Calculated properties

We ran PET-OMat-S (machine-learned potential) on the (10-10) surface of Sc4PdNi2Zn in R-3m (3.9 Å film) and found that its surface energy per unit area is 1.29 J/m2.

When the (100) surface plane of lead cadmium sulfide (Pb₂CdS₃) in Imm2 (4.2 Å thick layer) is calculated with SCAN+rVV10 (remark: doubtful: it includes the strain energy of another functional's geometry), the surface energy per unit area is 0.35 J/m2.

We ran r2SCAN on the (100) surface plane of Ag-Cu compound Ag₅Cu₃ in C2/m (9.0 Å thick layer) and found that its surface energy per unit area is 1.27 J/m2.

We ran PET-MAD-S 1.6 (machine-learned potential) on a (100)-oriented GaIn₂PSb₂ surface in I4̄m2 (8.7 Å thick layer) and found that its surface energy per unit area is 0.52 J/m2.

We ran HSE06 on the (10-10) surface of Y3CuAl5 in P-62m (12.0 Å film) (remark: doubtful: it includes the strain energy of another functional's geometry) and found that its surface energy per unit area is 1.37 J/m2.

We ran BLYP on the (110) surface of Ti4IrAu in P4/mmm (4.3 Å film) (remark: doubtful: it includes the strain energy of another functional's geometry) and found that its surface energy per unit area is 1.43 J/m2.

When the (100) surface plane of cadmium mercury zinc selenide (CdHgZn₃Se₅) in Imm2 (8.2 Å thick layer) is calculated with LDA (remark: doubtful: it includes the strain energy of another functional's geometry), the surface energy per unit area is 0.43 J/m2.

We ran r2SCAN on the (112̄0) surface plane of cobalt osmium fluoride (CoOsF₆) in R3̄ (7.8 Å thick layer) (remark: doubtful: the reference from which the result counts may be unsound) and found that its surface energy per unit area is 0.82 J/m2.

When the (110) surface of Fe2IrAl3 in P4/mmm (8.2 Å film) is calculated with r2SCAN (remark: doubtful: it includes the strain energy of another functional's geometry), the surface energy per unit area is 1.90 J/m2.

When the (100) surface plane of Ba-Ir-In compound BaIr₂In₅ in Immm (10.9 Å thick layer) is calculated with r2SCAN+rVV10+SOC (remark: doubtful: it includes the strain energy of another functional's geometry), the surface energy per unit area is 1.13 J/m2.

When the (110) surface of Sc2TiAs3 in I4/mmm (5.3 Å film) is calculated with SevenNet-0 (machine-learned potential), the surface energy per unit area is 0.53 J/m2.

We ran mBEEF on the (100) surface plane of Pt-In compound Pt₄In in I4/m (9.4 Å thick layer) (remark: doubtful: it includes the strain energy of another functional's geometry) and found that its surface energy per unit area is 1.48 J/m2.

We ran PET-OMat-S (machine-learned potential) on the (11-20) surface of Hf2S in P-3m1 (10.3 Å film) and found that its surface energy per unit area is 1.66 J/m2.

We ran r2SCAN on the (11-20) surface of La2PtAl in R3m (13.6 Å film) and found that its surface energy per unit area is 1.07 J/m2.

We ran r2SCAN+SOC on a (010)-oriented Al₃As₄In₂P surface in Cm (4.1 Å thick layer) (remark: doubtful: it includes the strain energy of another functional's geometry) and found that its surface energy per unit area is 0.61 J/m2.

When the (100) surface plane of lead cadmium telluride (Pb₄CdTe₅) in C2/m (7.7 Å thick layer) is calculated with HISS (remark: doubtful: it includes the strain energy of another functional's geometry), the surface energy per unit area is 0.38 J/m2.

When a (010)-oriented As₄Ga₄InN surface in Cm (7.8 Å thick layer) is calculated with PBEsol, the surface energy per unit area is 0.51 J/m2.

We ran HSE06 on the (101̄1) surface plane of calcium platinum boride (CaPt₆B₂) in P6/mmm (14.4 Å thick layer) (remark: doubtful: it includes the strain energy of another functional's geometry) and found that its surface energy per unit area is 1.70 J/m2.

We ran r2SCAN+SOC on the (100) surface plane of Ba-Sc-Au compound BaScAu in P4/nmm (12.0 Å thick layer) (remark: doubtful: it includes the strain energy of another functional's geometry) and found that its surface energy per unit area is 0.76 J/m2.

When the (110) surface plane of Ba-Ir-In compound BaIrIn₂ in Cmcm (8.2 Å thick layer) is calculated with PBEsol, the surface energy per unit area is 0.98 J/m2.

When the (101) surface of WIr5Al4 in P4/mmm (11.4 Å film) is calculated with PBEsol, the surface energy per unit area is 3.00 J/m2.

We ran LDA on the (100) surface of HfNi2Si2 in P4/nmm (3.7 Å film) (remark: doubtful: it includes the strain energy of another functional's geometry) and found that its surface energy per unit area is 2.23 J/m2.

We ran LDA on the (311) surface plane of Au-In compound AuIn₂ in Fm3̄m (7.9 Å thick layer) (remark: doubtful: it includes the strain energy of another functional's geometry) and found that its surface energy per unit area is 0.99 J/m2.

When the (001) surface of Au3InGaSb in P21/m (8.1 Å film) is calculated with HSE06 (remark: doubtful: it includes the strain energy of another functional's geometry), the surface energy per unit area is 0.56 J/m2.

When the (001) surface plane of Ti-Mo-Mn compound Ti₅MoMn₆ in Immm (12.5 Å thick layer) is calculated with PET-OMat-S (machine-learned potential), the surface energy per unit area is 2.24 J/m2.

When a (010)-oriented CdHg₂S₂Se surface in Cmc2₁ (3.6 Å thick layer) is calculated with HSE06, the surface energy per unit area is 0.15 J/m2.

We ran SevenNet-0 (machine-learned potential) on a (110)-oriented chrome carbide surface in Cmcm (10.7 Å thick layer) and found that its surface energy per unit area is 2.58 J/m2.

We ran r2SCAN+SOC on the (010) surface plane of Sr-Ca-Au compound Sr₂CaAu in Pnma (20.6 Å thick layer) (remark: doubtful: it includes the strain energy of another functional's geometry) and found that its surface energy per unit area is 0.45 J/m2.

We ran r2SCAN+SOC on the (112̄0) surface plane of potassium cadmium bismuth chloride (KCdBiCl₆) in P312 (10.4 Å thick layer) (remark: doubtful: it includes the strain energy of another functional's geometry) and found that its surface energy per unit area is 0.22 J/m2.

We ran r2SCAN on the (100) surface plane of tantalum vanadium carbide (Ta₃V₂C₅) in C2/m (13.3 Å thick layer) and found that its surface energy per unit area is 3.33 J/m2.

We ran r2SCAN+rVV10 on a (110)-oriented CN₄VZr₄ surface in I4mm (4.5 Å thick layer) (remark: doubtful: it includes the strain energy of another functional's geometry) and found that its surface energy per unit area is 1.82 J/m2.

We ran HISS on the (100) surface plane of strontium platinum zinc germanide (SrPt₂ZnGe) in I4̄m2 (8.7 Å thick layer) (remark: doubtful: it includes the strain energy of another functional's geometry) and found that its surface energy per unit area is 0.99 J/m2.